Simulation summary

monoclinic RbLiWO₄ (Cc) / r²SCAN / r2SCAN gap without the coupling 5.49 eV
hexagonal LiBeSb (P6₃mc) / r²SCAN / r2SCAN gap without the coupling 1.12 eV
hexagonal SrBi₂O₆ (P6₃/mcm) / r²SCAN / r2SCAN gap without the coupling 1.65 eV [observed: SrBi2O6 (P-31m): optical gap 2.0 eV (diffuse reflectance)]
orthorhombic CsCdAlF₆ (Imma) / r²SCAN / r2SCAN gap without the coupling 5.45 eV
AgMg2GaSe4 (I-42m) / r²SCAN / r2SCAN gap without the coupling 2.04 eV
orthorhombic Hg₄AsI₅ (Cmce) / r²SCAN / r2SCAN gap without the coupling 1.37 eV
orthorhombic C₆H₆FN (Pca2₁) / r²SCAN / r2SCAN gap without the coupling 2.86 eV
triclinic C₂₈H₂₀Br₂HgN₈O₂ (P1̄) / r²SCAN / r2SCAN gap without the coupling 1.83 eV
HfSnSi2O7 (C2) / r²SCAN / r2SCAN gap without the coupling 3.43 eV
monoclinic BaF₄ (P2₁/m) / r²SCAN / r2SCAN gap without the coupling 2.10 eV
NH4H2PO3 (P21/c) / r²SCAN / r2SCAN gap without the coupling 7.25 eV
monoclinic AlSnBrCl₄ (C2/m) / r²SCAN / r2SCAN gap without the coupling 3.73 eV
triclinic C₉H₁₅N₃O (P1̄) / r²SCAN / r2SCAN gap without the coupling 3.86 eV
monoclinic Sr₂LuPaO₆ (P2₁/c) / r²SCAN / r2SCAN gap without the coupling 3.65 eV
triclinic IrICl₂ (P1̄) / r²SCAN / r2SCAN gap without the coupling 1.69 eV
rhombohedral Na₄InRh₃O₈ (R3̄m) / r²SCAN / r2SCAN gap without the coupling 1.69 eV
monoclinic Li₅TiP₃ (C2/c) / r²SCAN / r2SCAN gap without the coupling 0.86 eV
triclinic C₁₁H₁₅N₅O₂ (P1̄) / r²SCAN / r2SCAN gap without the coupling 3.59 eV
monoclinic C₆H₆AgLiN₄ (P2₁/c) / r²SCAN / r2SCAN gap without the coupling 3.58 eV
triclinic C₂₂H₁₂F₈N₆NiO₂ (P1̄) / r²SCAN / r2SCAN gap without the coupling 1.61 eV
trigonal BiGaV₂O₈ (P3̄m1) / r²SCAN / r2SCAN gap without the coupling 3.03 eV
orthorhombic CdBeS₂ (Pmc2₁) / r²SCAN / r2SCAN gap without the coupling 2.70 eV
triclinic C₈H₈N₄S (P1̄) / r²SCAN / r2SCAN gap without the coupling 2.63 eV
rhombohedral Li₈TaNb₇O₂₄ (R3) / r²SCAN / r2SCAN gap without the coupling 4.01 eV